Calculated properties

ωB97M-V//ωB97X-D3(BJ) run on the gas-phase abstraction Rh(EtCp)(CO)2 + Br → Rh(cyclo[C(CHCH3)CHCHCHCH])(CO)2 + HBr (remark: this method missed its lab check on activation energies; the saddle lies below the separated products) finished: enthalpy of activation at 298 K (doublet pathway, from separated reactants) = 1.0 kJ/mol
HSE06 on r2SCAN geometries run on tantalum-doped R3m InGaZnO4 with a dopant concentration of 1.4×10²¹ cm⁻³ (11.1% of the gallium sites), crystalline, separate Ga and Zn layers, periodic dopants (q = 0, site sym. m), undoped r2SCAN cell, w/o SOC (remark: not checked against measurements; another form is close in energy, and other methods may prefer it) finished: Fermi level referenced to the CBM in the charged, jellium-compensated undoped cell with as many conduction electrons = 2.001 eV
r2SCAN ΔSCF on r2SCAN+rVV10 geometries run on hydroxyl-covered hexagonal La2O3(0001) bearing 10.0 OH groups per square nanometer, Cl atom (bonded to Mo; accepting an H bond from O) of intact adsorbed MoO2Cl2, adsorbed at a surface density of 0.83 × 10¹⁴ per cm² (remark: its lab check passed, but had no case like this; one of several forms of this termination; the surface is metastable, as it has a lower form; partly dissociated, with a bond stretched by over 18%; a bond of the surface opens; a little less sure, as it converged slowly) finished: binding energy Eb of the chlorine 2p3/2 level with respect to the vacuum level of the surface without adsorbates (calibrated to one measured line) = 202.11 eV
DD-r2SCAN run on m-zirconium oxide, Se_{O} defect, at the O site with 3 Zr neighbors (average distance 2.09 Å), spin moment 0 μB in the +8 charge state and 1 μB in the +7 charge state (remark: it has rearranged away from the named sites; one charge is never the lowest (negative U); an unsure charge correction) finished: ε(8+/7+) − Ev = 1.46 eV, Ec − ε(8+/7+) = 4.55 eV
r²SCAN run on gallium mononitride, Mn_{Ga}-Vac_{Ga} associate, most stable configuration of each charge state (remark: the spin is unsure; not checked against measurements) finished: acceptor ionization energy (0/-) = 1.02 eV, pressure derivative of the (0/-1) level position above the valence-band maximum = -1 meV/GPa, ∂(E_CBM − ε(0/-1))/∂P = 37 meV/GPa
HSE06 on r2SCAN geometries run on a-InGaZnO (In:Ga:Zn = 1:2:1), O atom (bonded to 2 In, 1 Ga and 1 Zn; 3.44 Å from the defect) at interstitial H (charge +1; as a hydroxyl; nearest metals Zn at 2.3 Å, In at 2.4 Å, Ga at 2.6 Å, In at 2.6 Å and Ga at 2.8 Å) (remark: such values missed their lab check; a learned potential made the glass) finished: ¹⁷O quadrupole coupling constant (C_Q) = 1.25 MHz
r²SCAN run on cubic trinickel silicide (Pm-3m), Zr_{Si} defect (remark: not checked against measurements) finished: heat of solution of zirconium (references: bulk Zr and bulk Si) = 0.88 eV
transition-state theory on r2SCAN+rVV10 run on hydrogenated amorphous silicon (a-Si:H) containing 10% hydrogen (H12Si108 supercell), reaction Si-Si + CH3OH → Si-OCH3 + H-Si of one molecule with one Si-Si bond, attack on Si with 4 Si neighbours at one 2.47 Å bond chosen for a low-lying transition state, the departing Si having 4 Si neighbours at 102°, 104° and 135° to the bond (remark: not checked against measurements; a learned potential made the glass; other bonds change too; the highest of 3 saddles; includes the molecule's move from another atom, where it may react more easily; no tunnelling or back reaction) finished: log10 prefactor (s⁻¹, incl. ZPE term, 25 °C) = 16.4, lg k at 400 °C (rate constant k in s⁻¹, reactant molecule already beside the bond) = 7.4, log10 prefactor (s⁻¹, incl. ZPE term, 400 °C) = 14.6, lg k at 900 °C (rate constant k in s⁻¹, reactant molecule already beside the bond) = 10.0, log10 prefactor (s⁻¹, incl. ZPE term, 900 °C) = 14.1
rev-vdW-DF2 run on reaction 4 Pt(s) + Si2H6(g) → 2 Pt2Si(s) + 3 H2(g) (remark: not checked against measurements) finished: electronic energy change of the reaction, ΔE = -4.59 eV, reaction Gibbs energy at 200 °C with all gaseous species at partial pressures of 1 bar = -5.55 eV, reaction Gibbs energy at 300 °C with all gaseous species at partial pressures of 1 bar = -5.73 eV, reaction Gibbs energy at 400 °C with all gaseous species at partial pressures of 1 bar = -5.91 eV
HSE run on h-boron nitride, N_{B}-N_{B} associate, at the measured lattice, charge -1, spin 1/2, about C1 symmetry, nucleus: B with 3 N at 1.46 to 1.49 Å, 2.5 Å from the atom with the most spin (remark: a lower, rearranged state exists; in a test radical the isotropic part was over 25% off the all-electron value) finished: boron-11 hyperfine tensor eigenvalue closest to zero = 8.37 MHz, ¹¹B principal hyperfine component A2 (intermediate in magnitude) = 9.37 MHz, largest-magnitude principal value of the ¹¹B hyperfine tensor = 13.9 MHz, part of the ¹¹B hyperfine constant a_iso due to core-electron spin polarization = -0.84 MHz
r²SCAN run on cubic germanium (Fd-3m), Se substituting for Ge at an undissociated screw dislocation, Burgers vector 1/2⟨110⟩, line along ⟨110⟩, core structure: glide set, reconstructed with a double period, one defect per 16.1 Å of line finished: dNN(Se), bulk, q = +1 = 2.62 Å, Lowdin charge of Se, bulk defect in charge state +1 = 0.03 e, Hirshfeld moment on the Se atom in the bulk crystal (q = +1) = 0.04 Bohr magnetons
RPBE//rev-vdW-DF2 run on O3* → O2* + O* step on the (10-15) facet of Ru precovered with 2.2 TMM per nm², 1.35 nm² cell, tmm: trimethylenemethane (remark: an adsorbed state may be short-lived; it may split as it lands; the layer has a lower arrangement that the search missed; the layer rearranges into a higher form than its reference, and a lower one may exist; the search may have missed a lower arrangement of the layer; the barrier may be far too high, as the top wasn't joined to the reactant; no saddle, as the path falls straight to the products; further bonds break past the saddle) finished: energy of the highest point on the proposed path relative to the adsorbed reactant = 1.06 eV
rev-vdW-DF2 run on Al(C2H5)(dmap) adsorbed on Al/Cu-terminated η2-CuAl(001) (axes b < c < a), dmap: 1-dimethylamino-2-propoxide finished: ΔΦ (after minus before adsorption) at one adsorbate per 1.48 nm² = -1.21 eV, ω_max of the adsorbate (harmonic) = 3053 cm⁻¹
r²SCAN run on Al2O3 (R-3c), cleavage on the (10-14) plane, corundum-type structure, a cut that shares one atomic plane's atoms between the two sides, with O outermost on both sides (remark: this cut was chosen for its relaxed work, and a flat one may break fewer bonds) finished: energy per unit area to pull the two half-crystals rigidly apart by 0.15 Å = 0.240 J/m², energy per unit area to pull the two half-crystals rigidly apart by 0.3 Å = 0.784 J/m², energy per unit area to pull the two half-crystals rigidly apart by 0.45 Å = 1.453 J/m², energy per unit area to pull the two half-crystals rigidly apart by 0.49 Å = 1.638 J/m², energy per unit area to pull the two half-crystals rigidly apart by 0.6 Å = 2.144 J/m², energy per unit area to pull the two half-crystals rigidly apart by 0.8 Å = 3.009 J/m²
r2SCAN+rVV10 with PBEsol's Born charges and ε∞ run on perovskite BaTiO3 with 1 Ba replaced by La and 1 O by N in a supercell of 8 formula units, energetically preferred among the configurations studied, no residual stress, space group No. 8 (Cm), a ≤ b ≤ c (pseudocubic), monodomain at 0 K with strain held fixed (remark: this method missed its lab check; seems to include a switch that may be irreversible; the cell is polar, so this may be a frozen ferroelectric's response) finished: εr along b between E = −1 and +1 MV/cm = 230, ΔPb at 1 MV/cm (stiffer polarity) = 7.39 μC/cm², energy storage density at 1 MV/cm along b, in the stiffer direction = 3.32 J/cm³, P_ind along b at 1 MV/cm (softer field polarity) = 33.22 μC/cm², dielectric energy density at 1 MV/cm applied in the more easily polarised sense of the b axis = 8.22 J/cm³
PBEsol on HSE06 geometries run on ferroelectric orthorhombic hafnium dioxide, Y_{Hf}-H_{i} associate, charge +1, spin 1/2, about C1 symmetry, nucleus: O with 2 Hf at 2.10 to 2.15 Å, 1 O at 2.36 Å and 1 Y at 2.39 Å, with the most spin (remark: the electron may be partly the host's own) finished: isotropic hyperfine parameter a for ¹⁷O = -25.1 MHz, uniaxial hyperfine constant b of the oxygen-17 nucleus (A∥ = a + 2b) = -69.2 MHz, electric quadrupole interaction constant eQV_zz/h of O-17 = -6.94 MHz, spin-up minus spin-down electron count in the atom's Voronoi cell = 0.456 electrons